DFT results

Calculations on Sn on the In site in In3Rh2Sc3 (P-62m) (1 in every 9 substituted) with rev-vdW-DF2 (remark: doubtful: it includes the strain energy of another functional's geometry) yield a ΔE_sub of -0.12 eV. Calculations on Pt on the Au site (5-fold site) in Al4Au2SiY (P4/nmm) (1 in every 8 substituted) with DFT-PBEsol yield a ΔE_sub of -1.33 eV. With BLYP, we obtain for Al on the In site (site 2 of 5) in As3GaIn5P3 (Pm) (1 in every 10 substituted) (remark: doubtful: it includes the strain energy of another functional's geometry) a ΔE_sub of -0.98 eV. With DFT (r2SCAN), we obtain for Pb substituting for Ag in L12 Pt3Ag (Pm-3m) (1 in 8) a ΔE_sub of -0.02 eV. With DFT-PBEsol, we obtain for Nb on the Ta site in NiTa2V3 (R-3m) (1 in every 8 substituted) a ΔE_sub of 0.16 eV. With PET-OMAD-S (machine-learned potential), we obtain for P on the Te site in Sc5Si2Te (Fmmm) (1 in every 4 substituted) a ΔE_sub of -0.22 eV. With MS0, we obtain for S substituting for Se (site 3 of 3) in In6GaTe4Se3 (Cm) (1 in 9) (remark: doubtful: it includes the strain energy of another functional's geometry) a ΔE_sub of 0.13 eV. Calculations on Se on the I site in CaI6Mn2 (P-31m) (1 in every 18 substituted) with vdW-DF-C09 (remark: doubtful: it includes the strain energy of another functional's geometry) yield a ΔE_sub of 1.40 eV. Calculations on Ag on the Ge site in tetragonal Ge2Mo (1 in every 18 substituted) with DFT (r2SCAN) yield a ΔE_sub of 1.96 eV. With r2SCAN+rVV10, we obtain for Re substituting for Zr (4-fold site) in Zr3GeO8 (I-42m) (1 in 12) a ΔE_sub of 8.63 eV. With rev-vdW-DF2, we obtain for In substituting for Ag (site 1 of 3) in Ba2Ag4Ga3Al (C222) (1 in 12) (remark: doubtful: it includes the strain energy of another functional's geometry) a ΔE_sub of -0.48 eV. With hybrid DFT (HSE06), we obtain for Si on the C site (next to 2 Ti and 4 Zr) in C3Ti2Zr (I4/mmm) (1 in every 15 substituted) a ΔE_sub of 3.76 eV.